Calculated properties

Calculations on the initial uptake of MoF6 with no inhibitor on TiN(111), with a full layer of F in the places of the next N versus amorphous Si3N4 with 4.3 NH2 and 4.3 NH per nm² (precursor at 10 Pa) with transition-state theory on r2SCAN+rVV10 (no better than guessing on published processes) (remark: this method missed its lab check on sticking probabilities; first steps on ideal surfaces, not a film's selectivity; one patch of a glass that a learned potential made; the slab has a lower form; this approach missed its lab check on selectivity) yield a log10 of the uptake rate on F-covered TiN over that on Si3N4 (250 °C) of 0.2.